Crystal; Space group; Functional; Remark; Result
alpha-MnMoO4-type VCrO₄; C2/m; r2SCAN+U; -; "high-frequency edge of the phonon DOS 1026 cm^-1; highest LO phonon frequency at Γ 1022 cm^-1; arithmetic mean of the phonon frequencies 425 cm^-1; equivalent Debye temperature for the first phonon frequency moment 816 K; largest phonon band gap 59 cm^-1; zero-point energy (ZPE) 79.1 meV atom⁻¹"
MnPtGeO6; P-31c; r2SCAN+U; may be too low, without LO-TO splitting; high-frequency edge of the phonon DOS 693 cm^-1
PdRb₂I₂Br₄; I4/mmm; r2SCAN+rVV10; -; "high-frequency edge of the phonon DOS 263 cm^-1; highest LO phonon frequency at Γ 263 cm^-1; arithmetic mean of the phonon frequencies 90 cm^-1; equivalent Debye temperature for the first phonon frequency moment 172 K; largest phonon band gap 60 cm^-1; zero-point energy (ZPE) 16.7 meV atom⁻¹"
Cs3Ga2F9; P63/mmc; r²SCAN; -; "high-frequency edge of the phonon DOS 577 cm^-1; arithmetic mean of the phonon frequencies 230 cm^-1; equivalent Debye temperature for the first phonon frequency moment 441 K; largest phonon band gap 55 cm^-1; zero-point energy (ZPE) 42.8 meV atom⁻¹; constant-volume specific heat (Cv, 298 K) 0.430 J/(g K)"
ordered Ga₀.₅Al₀.₅BO₃; R3̄; r²SCAN; -; "high-frequency edge of the phonon DOS 1437 cm^-1; highest LO phonon frequency at Γ 1437 cm^-1; arithmetic mean of the phonon frequencies 589 cm^-1; equivalent Debye temperature for the first phonon frequency moment 1130 K; largest phonon band gap 291 cm^-1; zero-point energy (ZPE) 109.6 meV atom⁻¹"
CaV₂O₁₀P₂; Fdd2; r2SCAN+U; -; "high-frequency edge of the phonon DOS 1150 cm^-1; highest LO phonon frequency at Γ 1141 cm^-1; arithmetic mean of the phonon frequencies 479 cm^-1; equivalent Debye temperature for the first phonon frequency moment 920 K; largest phonon band gap 150 cm^-1; zero-point energy (ZPE) 89.2 meV atom⁻¹"
Rb₃PO₄; Pnma; r²SCAN; -; "high-frequency edge of the phonon DOS 1053 cm^-1; highest LO phonon frequency at Γ 1053 cm^-1; arithmetic mean of the phonon frequencies 332 cm^-1; equivalent Debye temperature for the first phonon frequency moment 638 K; largest phonon band gap 340 cm^-1; zero-point energy (ZPE) 61.8 meV atom⁻¹"
NbV2O7; Pa-3; r2SCAN+U; "has imaginary modes; may be too low, without LO-TO splitting"; high-frequency edge of the phonon DOS 934 cm^-1
ordered Mg₀.₅Zn₀.₅Te; I4̄2d; r2SCAN+rVV10; -; "high-frequency edge of the phonon DOS 282 cm^-1; highest LO phonon frequency at Γ 282 cm^-1; arithmetic mean of the phonon frequencies 144 cm^-1; equivalent Debye temperature for the first phonon frequency moment 276 K; largest phonon band gap 53 cm^-1; zero-point energy (ZPE) 26.8 meV atom⁻¹"
FeMg₂O₄; Cmmm; r2SCAN+U; -; "high-frequency edge of the phonon DOS 722 cm^-1; highest LO phonon frequency at Γ 722 cm^-1; arithmetic mean of the phonon frequencies 423 cm^-1; equivalent Debye temperature for the first phonon frequency moment 811 K; largest phonon band gap 0 cm^-1; zero-point energy (ZPE) 78.6 meV atom⁻¹"
Gd₂Ge₂O₇; P4₁2₁2; r²SCAN; -; "high-frequency edge of the phonon DOS 881 cm^-1; highest LO phonon frequency at Γ 880 cm^-1; arithmetic mean of the phonon frequencies 363 cm^-1; equivalent Debye temperature for the first phonon frequency moment 697 K; largest phonon band gap 126 cm^-1; zero-point energy (ZPE) 67.5 meV atom⁻¹"
zircon-type HoPO₄; -; r²SCAN; -; "high-frequency edge of the phonon DOS 1189 cm^-1; highest LO phonon frequency at Γ 1189 cm^-1; arithmetic mean of the phonon frequencies 481 cm^-1; equivalent Debye temperature for the first phonon frequency moment 923 K; largest phonon band gap 300 cm^-1; zero-point energy (ZPE) 89.5 meV atom⁻¹"
SbAsTe3; C2/m; r2SCAN+rVV10; -; "high-frequency edge of the phonon DOS 195 cm^-1; arithmetic mean of the phonon frequencies 98 cm^-1; equivalent Debye temperature for the first phonon frequency moment 188 K; largest phonon band gap 6 cm^-1; zero-point energy (ZPE) 18.3 meV atom⁻¹; constant-volume specific heat (Cv, 298 K) 0.210 J/(g K)"
In₃Se₄; R3̄m; r2SCAN+rVV10; -; "high-frequency edge of the phonon DOS 202 cm^-1; arithmetic mean of the phonon frequencies 119 cm^-1; equivalent Debye temperature for the first phonon frequency moment 229 K; largest phonon band gap 6 cm^-1; zero-point energy (ZPE) 22.2 meV atom⁻¹; constant-volume specific heat (Cv, 298 K) 0.256 J/(g K)"
Fe₂ScSi₂; Pbcm; r²SCAN; may be too low, without LO-TO splitting; high-frequency edge of the phonon DOS 507 cm^-1
CuC₄ONH₇Cl; C2/m; r2SCAN+rVV10; -; "high-frequency edge of the phonon DOS 3145 cm^-1; arithmetic mean of the phonon frequencies 1101 cm^-1; equivalent Debye temperature for the first phonon frequency moment 2111 K; largest phonon band gap 860 cm^-1; zero-point energy (ZPE) 204.7 meV atom⁻¹; constant-volume specific heat (Cv, 298 K) 0.864 J/(g K)"
Mn2TiS4; Imma; r²SCAN; may be too low, without LO-TO splitting; high-frequency edge of the phonon DOS 378 cm^-1
FeGeOTe; P2₁2₁2₁; r²SCAN; "has imaginary modes; may be too low, without LO-TO splitting"; high-frequency edge of the phonon DOS 628 cm^-1
VZn₂BiO₆; P1̄; r²SCAN; -; "high-frequency edge of the phonon DOS 915 cm^-1; highest LO phonon frequency at Γ 915 cm^-1; arithmetic mean of the phonon frequencies 337 cm^-1; equivalent Debye temperature for the first phonon frequency moment 647 K; largest phonon band gap 115 cm^-1; zero-point energy (ZPE) 62.7 meV atom⁻¹"
CrRbCl₃; P1̄; r2SCAN+U+rVV10; -; "high-frequency edge of the phonon DOS 337 cm^-1; highest LO phonon frequency at Γ 337 cm^-1; arithmetic mean of the phonon frequencies 145 cm^-1; equivalent Debye temperature for the first phonon frequency moment 279 K; largest phonon band gap 13 cm^-1; zero-point energy (ZPE) 27.0 meV atom⁻¹"
MgGa2SiAs4; I-42m; r²SCAN; -; "high-frequency edge of the phonon DOS 401 cm^-1; highest LO phonon frequency at Γ 397 cm^-1; arithmetic mean of the phonon frequencies 205 cm^-1; equivalent Debye temperature for the first phonon frequency moment 394 K; largest phonon band gap 55 cm^-1; zero-point energy (ZPE) 38.2 meV atom⁻¹"
TaCu₃TeSe₂S; Cm; r²SCAN; -; "high-frequency edge of the phonon DOS 410 cm^-1; highest LO phonon frequency at Γ 410 cm^-1; arithmetic mean of the phonon frequencies 159 cm^-1; equivalent Debye temperature for the first phonon frequency moment 305 K; largest phonon band gap 116 cm^-1; zero-point energy (ZPE) 29.6 meV atom⁻¹"
BaSF; C2/m; r²SCAN; -; "high-frequency edge of the phonon DOS 496 cm^-1; arithmetic mean of the phonon frequencies 174 cm^-1; equivalent Debye temperature for the first phonon frequency moment 335 K; largest phonon band gap 156 cm^-1; zero-point energy (ZPE) 32.4 meV atom⁻¹; constant-volume specific heat (Cv, 298 K) 0.369 J/(g K)"
Ta₂Si; I4/mcm; r²SCAN; -; "high-frequency edge of the phonon DOS 446 cm^-1; arithmetic mean of the phonon frequencies 221 cm^-1; equivalent Debye temperature for the first phonon frequency moment 423 K; largest phonon band gap 131 cm^-1; zero-point energy (ZPE) 41.0 meV atom⁻¹; constant-volume specific heat (Cv, 298 K) 0.171 J/(g K)"
CoNi7Si8; P-1; r²SCAN; -; "high-frequency edge of the phonon DOS 423 cm^-1; arithmetic mean of the phonon frequencies 267 cm^-1; equivalent Debye temperature for the first phonon frequency moment 513 K; largest phonon band gap 0 cm^-1; zero-point energy (ZPE) 49.7 meV atom⁻¹; constant-volume specific heat (Cv, 298 K) 0.495 J/(g K)"
InMn₃C; Pm3̄m; r²SCAN; -; "high-frequency edge of the phonon DOS 654 cm^-1; arithmetic mean of the phonon frequencies 249 cm^-1; equivalent Debye temperature for the first phonon frequency moment 478 K; largest phonon band gap 171 cm^-1; zero-point energy (ZPE) 46.3 meV atom⁻¹; constant-volume specific heat (Cv, 298 K) 0.369 J/(g K)"
Mn₂AsO₆; P321; r2SCAN+U; "has imaginary modes; may be too low, without LO-TO splitting"; high-frequency edge of the phonon DOS 727 cm^-1
SnHgCu₂SeS₃; Cm; r²SCAN; may be too low, without LO-TO splitting; high-frequency edge of the phonon DOS 339 cm^-1
InCuO₃; R3m; r²SCAN; may be too low, without LO-TO splitting; high-frequency edge of the phonon DOS 713 cm^-1
ordered RuSb₁.₅P₀.₅; Pm; r²SCAN; may be too low, without LO-TO splitting; high-frequency edge of the phonon DOS 381 cm^-1
MoGdN₃; C2/c; r²SCAN; -; "high-frequency edge of the phonon DOS 997 cm^-1; highest LO phonon frequency at Γ 994 cm^-1; arithmetic mean of the phonon frequencies 379 cm^-1; equivalent Debye temperature for the first phonon frequency moment 728 K; largest phonon band gap 158 cm^-1; zero-point energy (ZPE) 70.5 meV atom⁻¹"
ZnMg₂S₃; Cc; r²SCAN; -; "high-frequency edge of the phonon DOS 418 cm^-1; highest LO phonon frequency at Γ 418 cm^-1; arithmetic mean of the phonon frequencies 237 cm^-1; equivalent Debye temperature for the first phonon frequency moment 455 K; largest phonon band gap 19 cm^-1; zero-point energy (ZPE) 44.1 meV atom⁻¹"